Calculated properties

1. adlayer of RuCp on Al-terminated RuAl(100), 1.61 nm² cell: optB88-vdW//rev-vdW-DF2 (remark: not checked against measurements) average formation energy per adsorbed species at 0.6 per square nanometre, referred to solid ruthenium and the gases CH₄ and H₂ 4.68 eV, average formation energy per adsorbed species at 1.2 per square nanometre, referred to solid ruthenium and the gases CH₄ and H₂ 4.63 eV, average formation energy per adsorbed species at 1.9 per square nanometre, referred to solid ruthenium and the gases CH₄ and H₂ 4.59 eV, average formation energy per adsorbed species at 2.5 per square nanometre, referred to solid ruthenium and the gases CH₄ and H₂ 4.62 eV, average formation energy per adsorbed species at 3.1 per square nanometre, referred to solid ruthenium and the gases CH₄ and H₂ 4.70 eV, average formation energy per adsorbed species at 3.7 per square nanometre, referred to solid ruthenium and the gases CH₄ and H₂ 4.84 eV
2. a single Cu adatom on Mo(110) with Mn in a quarter of its top layer: PBEsol (remark: not checked against measurements; the added element's arrangement is assumed) lowest hopping diffusion barrier 0.409 eV
3. the gas-phase ion-pair formation e⁻ + SiHBr2I → SiHBrI⁺ + Br⁻ + e⁻: ωB97M-V//ωB97X-D3(BJ) (remark: not checked against measurements) minimum energy thermochemically required for the reaction at 0 K 8.00 eV
4. t-phase (P42/nmc) HfO₂ with Zr dopants on 25% of cation sites filling adjacent cation planes in turn, planes normal to b in the polar phase, stress-free, Hf24Zr8O64 cell: HSE06 (remark: the same calculation in r2SCAN+rVV10 missed its lab check; functionals disagree widely) tr(ε^S)/3 (static, relative) 71.0, smallest principal component of the clamped static dielectric tensor 17.5, second-largest principal static permittivity at constant strain 96.7, ε_max^S (static, largest principal value) 98.9
5. hydroxylated β-Ga₂O₃(010) surface (5.8 terminal OH nm⁻², 5.8 bridging OH nm⁻²), reaction O-H* + Hf(NEtMe)4 → O-Hf(NEtMe)3* + HNEtMe (first ligand exchange), 1.37 nm² cell: r²SCAN+rVV10 zero-point vibrational contribution to the activation energy out of the adsorbed precursor state -0.09 eV, ZPE(TS) − ZPE(separated reactants) -0.08 eV, zero-point vibrational energy (ZPVE) correction to the adsorption energy of the reactant before it reacts 0.02 eV, zero-point vibrational energy (ZPVE) correction to the reaction energy between separated reactants and separated products 0.04 eV
6. amorphous InGaZnO4 (cooled at 3 K/ps), In atom (bonded to 5 O; 1.97 Å from the defect) at an O vacancy (charge +2; the missing O was bonded to 2 In, 1 Ga and 1 Zn; nearest metals In at 2.0 Å, Zn at 2.1 Å, Ga at 2.3 Å, In at 2.8 Å and In at 2.8 Å): LAK on r²SCAN geometries (remark: such values missed their lab check, which had only other elements; a learned potential made the glass; includes a lasting rearrangement of the glass; the sign means little, as η is near 1) ¹¹⁵In NQCC (C_Q) -157 MHz
7. ditantalum nitride [#164], random distribution of O on the N sublattice, 6.1 per 100 lattice sites, or 18% of the N sites: PBEsol (remark: a cell changed shape, which a film might not allow) D_calc 15.9 g/cm^3, volume change relative to the perfect crystal with the same number of lattice sites (uncertainty at least 0.5 percentage points) -1.0 %
8. Pd adatom on W(211): transition-state theory on r²SCAN+rVV10 with PBEsol's prefactor (remark: this method missed its lab check on barriers; the program warned about an electronic state; the slab's magnetism may be an artefact) hopping rate per path in the second easiest direction at 25 °C 2.8e-06 s⁻¹, hopping rate per path in the second easiest direction at 100 °C 0.010 s⁻¹, hopping rate per path in the second easiest direction at 250 °C 110 s⁻¹, hopping rate per path in the second easiest direction at 400 °C 20000 s⁻¹
9. amorphous-phase GeO₂, reaction Ge-O + HF → Ge-F + H-O of one molecule with one Ge-O bond, at one 1.76 Å bond picked for a low transition state, with the attacked Ge bonded to 4 O, and the leaving O to 2 Ge at an angle of 110° to the bond, with the molecule beside it, before it reacts: r²SCAN+rVV10 (remark: a learned potential made the glass; other bonds change too) Ge···O separation of the attacked centre and the leaving atom 1.79 Å, distance of the molecule's fluorine atom from the attacked germanium atom 3.85 Å, distance between the F of the molecule and the transferred H 1.00 Å, leaving O–transferred H separation 1.46 Å
10. hydroxylated α-cristobalite SiO₂(101) (4.9 OH/nm², single silanols), etch step (*O)GeF3 + HCl(g) → *OH + GeClF3(g) (HCl breaking the last Ge-O back bond; once the site has reacted with 2 HF; Ge in place of the reacting Si atom; the site also has a dative bond to *OH), 1.63 nm² cell: HSE06-D3(BJ)//r²SCAN+rVV10 (remark: not checked against measurements) binding energy of the reactant to the surface (negative if bound) -0.41 eV, reaction energy from separated reactants to separated products -0.08 eV, ΔE_r for the most favorable site identified (isolated reactants → isolated products) -0.24 eV, final-state energy relative to the separated reactants (products still adsorbed) -0.60 eV
11. a-InGaO (In:Ga = 1:5), O atom (bonded to 3 Ga; 2.77 Å from the defect) at an O vacancy (charge +2; the missing O was bonded to 3 Ga; nearest metals Ga at 2.0 Å, Ga at 2.1 Å, Ga at 2.5 Å, In at 3.0 Å and Ga at 3.3 Å): r²SCAN (remark: such values missed their lab check; a learned potential made the glass) NQCC C_Q for ¹⁷O 5.88 MHz, η (EFG) 0.38
12. H₂S on the unpassivated (111) face of bixbyite-phase In₂O₃, coverage 0.56 per nm², intact: RPA+rSE@PBEsol//r²SCAN+rVV10 (remark: at best metastable, as a reacted form is lower in r2SCAN+rVV10) adsorption energy E_ads (negative = exothermic) -0.62 eV
13. Ru(0001)-(2×2) with 0.25 ML of O in hcp sites, C atom (in C14H17Ru; bonded to H, 2 C and Ru; one of 7 alike) of the adsorbed product of the step Ru(EtCp)2 → C14H17Ru* + H* (Ru(EtCp)2 dissociates at a C-H bond of an ethyl's CH3), coverage 0.99 per nm²: PBEsol ΔSCF on r²SCAN+rVV10 geometries (remark: its lab check passed, but had no case like this; the product may have lower forms) C 1s binding energy (referenced to the Fermi level, calibrated to one measured line) 284.41 eV
14. amorphous TiO₂ surface with an OH density of 4.1 nm⁻², reaction O-H* + MoCp2H2 → O-MoH2(C5H5)* + CpH (MoCp2H2 = bis(cyclopentadienyl)dihydridomolybdenum), 1.46 nm² cell, gas at 10 Pa: transition-state theory on r²SCAN+rVV10 (remark: this method missed its lab check on sticking probabilities; a lower path may exist; one patch of a glass that a learned potential made; with estimated vibrations) log10(net TOF / s⁻¹) at 150 °C, without competing reactions -5.7, log10(net TOF / s⁻¹) at 250 °C, without competing reactions -3.7, log10(net TOF / s⁻¹) at 350 °C, without competing reactions -3.4, log10(net TOF / s⁻¹) at 450 °C, without competing reactions -3.1
15. Ta(NH₃)F₂* → TaF₂* + NH₃* on the N-terminated ε-TaN(10-11) surface: rev-vdW-DF2 (remark: this method puts whole depositions too far uphill) reaction energy for separately adsorbed reactants and products -0.43 eV
16. monoclinic hafnia, carbon interstitial, charge +1, spin 1/2, about C1 symmetry, nucleus: Hf with 7 O at 2.05 to 2.34 Å and 1 C at 2.32 Å, 2.32 Å from the atom with the most spin: PBEsol on HSE06 geometries (remark: the isotropic part lacks core polarization) isotropic hyperfine coupling constant of ¹⁷⁷Hf -13.9 MHz, ¹⁷⁷Hf dipolar HFC A_dip (A∥ = A_iso + 2A_dip) -0.49 MHz
17. gaseous GeMe3(NMe2), name: (dimethylamino)trimethylgermane: B2GP-PLYP-D3(BJ)//ωB97X-D3(BJ) (remark: not checked against measurements) vertical IP 7.84 eV, first adiabatic ionization energy 7.21 eV
18. interstitial molecular O₂ in amorphous indium gallium oxide (In:Ga = 3:1), at a site beside a void where it rests at charge 0 as a triplet O2 molecule, with O bonded to In at 2.64 Å, and O bonded to In at 2.51 Å, In at 2.51 Å, Fermi level at the conduction band minimum, against O2 gas: HSE06 (remark: a learned potential made the glass; not checked against measurements, and a related check on crystals missed; without dispersion; one site in one model; includes a lasting rearrangement of the glass) defect formation energy E^f[X^q] for q = -1 0.36 eV, defect formation energy E^f[X^q] for q = -2 0.08 eV
19. ZnTe [F-43m], interstitial P: r²SCAN+rVV10 (remark: a lower state may be missing) unpaired electron number in the q = +1 state 0.0, unpaired electron number in the q = 0 state 1, unpaired electron number in the q = -1 state 0.0
20. (0001)-oriented 4H-SiC whose topmost Si atoms each carry one chemisorbed H, reaction Si-H* + aniline → Si-NHPh* + H2, 0.98 nm² cell: HSE06-D3(BJ)//r²SCAN+rVV10 (remark: r2SCAN+rVV10 missed its lab check on barriers; on the hexagonally stacked one of this polytype's two terraces) energy barrier with respect to the adsorbed state 1.96 eV, ΔE‡ relative to the separated reactants 1.38 eV
21. N dangling bond (backed by three Ga) near the interface of Al₂O₃ on GaN(0001), 1.0 Å into the GaN from interface 2, the N face, (000-1), of GaN against Al2O3, total charge 0, reaction: N• + H2 → N-H + H: RPBE (remark: one path at one site in one model; the start is hardly a minimum; not checked against measurements) energy of the initial state with respect to the neutral dangling bond plus free H₂ 0.90 eV
22. a shorted capacitor of wurtzite Zn0.67Mg0.33O (0001) between N-ended NbN(111) electrodes, 8 cation planes thick, ordered alloy with zigzag chains of the rarer cation, rock-salt NbN strained to fit the film, abrupt single-domain model, planes counted from the interface that the polarization points away from: r²SCAN+rVV10 (remark: not checked against measurements; an electrode reconstructed) out-of-plane polar cation–anion displacement in cation layer 1 0.56 Å, out-of-plane polar cation–anion displacement in cation layer 2 0.61 Å, out-of-plane polar cation–anion displacement in cation layer 3 0.61 Å, out-of-plane polar cation–anion displacement in cation layer 4 0.61 Å, out-of-plane polar cation–anion displacement in cation layer 5 0.61 Å, out-of-plane polar cation–anion displacement in cation layer 6 0.61 Å
23. gaseous Cu(OMe)2⁺, triplet, cation of: dimethoxocopper: PBE0-D3(BJ)//ωB97X-D3(BJ) (remark: the singlet is spin-contaminated, so the true gap is probably about twice this; a ground state's spin is unsure) singlet–triplet electronic energy gap (E_S − E_T) 0.05 eV
24. a-In–Ga–Zn–O with cation ratio In:Ga:Zn = 10:1:1, Ga atom (bonded to 4 O; to 5 O without the defect; 2.52 Å from the defect) at an O vacancy (charge +2; the missing O was bonded to 2 In, 1 Ga and 1 Zn; nearest metals Zn at 1.9 Å, In at 2.3 Å, In at 2.5 Å, Ga at 2.5 Å and Ga at 3.6 Å): r²SCAN (remark: not checked against measurements; a learned potential made the glass; without the cell's charged background, about 0.2 eV higher per unit of positive charge; with the core hole its sign may differ) initial-state ΔBE(Ga 1s) vs. the Ga mean in the defect-free film 0.22 eV, initial-state Ga 1s core-level binding energy shift relative to the same atom in the defect-free structure 0.34 eV